{"formula": "polar o-phase (Pca21) ZrO2 (001) film with 6 layers of metal ions and vacuum on both sides", "case": "polar axis c, 1×2 cell, with 2 × (OH⁻ added on the positive face and H⁺ added on the negative face), doped with 1 Mg for Zr and 1 O vacancy per 53 Å² cell, dopants in the outermost cation layer at the polarization's negative face", "xc": "PBEsol on r2SCAN+rVV10 geometries", "remark": "not checked against measurements", "solution energy (taking up rock-salt MgO and giving off monoclinic ZrO2) [eV per Mg]": -0.155}